Calculated properties

* Dy4S2SiSn (I-4m2, No. 119): SevenNet-0 (machine-learned potential) elastic tensor component C44 5.37 GPa, νH 0.361